Calculated properties

[r2SCAN] PtIn₆Si₂O₉ [Fm3̄m], at 600 kelvin: cutoff frequency for 50% of the phonon heat transport = 48 1/cm, cutoff frequency for 90% of the phonon heat transport = 196 1/cm
[r2SCAN] La₃SbO₄Cl₄ [Pmm2], at 300 kelvin: cutoff frequency for 50% of the phonon heat transport in 100 nm grains = 73 1/cm, cutoff frequency for 90% of the phonon heat transport in 100 nm grains = 359 1/cm
[r2SCAN+rVV10] gamma-SeO2 [Pmc21]: frequency-pressure slope of the highest phonon mode = -2.6 cm-1/GPa, Grüneisen constant of the highest-frequency vibration = -0.08, smallest Gruneisen parameter of phonon modes at 50 cm-1 and above = -0.12, modulus of volume elasticity = 27 GPa
[r2SCAN+U+rVV10] CdCl2-type manganese(II) chloride: formation energy per atom = -1.6 eV atom⁻¹; vs experiment: formation enthalpy -481 kJ/mol (trigonal, 298 K)
[HSE06 + SOC] InGaN₂ [I4̄2d]: intrinsic a-axis thermopower at 900 K = -594 μV K⁻¹, Seebeck coefficient along c at zero doping and T = 900 K = -582 μV K⁻¹
[r2SCAN] defect chalcopyrite CdAl₂Te₄: ordinary index of refraction n_o (E ⊥ c) = 2.681, refractive index for light polarized along the c axis = 2.671
[r2SCAN+rVV10] Cu₂ZnSnTe₂Se₂ [C2]: centroid of the Cu-projected phonon DOS = 125 1/cm, centroid of the Zn-projected phonon DOS = 137 1/cm, centroid of the Sn-projected phonon DOS = 132 1/cm, centroid of the Te-projected phonon DOS = 118 1/cm, centroid of the Se-projected phonon DOS = 154 1/cm
[r2SCAN+rVV10] Cd₄TeS₃ [R3m]: density of states at the Fermi level with spin-orbit coupling = 0.003 per eV per atom